Q: What does r2SCAN give for cubic Li6MgBr2Cl6 (space group Fm-3m)?
A: The splitting of the top two valence bands is 0.00 eV.

Q: What does r2SCAN give for YAu2Ga (space group R-3m)?
A: The number of 4p electrons per gallium atom in filled states is 2.5 and the occupied Ga 4p band center relative to the Fermi level is -3.33 eV.

Q: What does r2SCAN give for tetragonal La4Ag2N (space group I4/mmm)?
A: The reflectivity (450 nm) is 45 %, the reflectivity (550 nm) is 50 %, the reflectivity (633 nm) is 56 % and the reflectivity (650 nm) is 56 %.

Q: What does r2SCAN give for rhombohedral BiMg2GaO6 (space group R3)?
A: The density-of-states mass of conduction electrons is 0.38 m₀, the N_C (300 K) is 5.8e+18 per cm³, the energy separation to the next conduction band is 4.93 eV, the effective hole mass is 3.2 m₀, the density-of-states mass m_d* for holes is 9.0 m₀ and the 300 K effective density of valence-band states N_V is 6.8e+20 per cm³.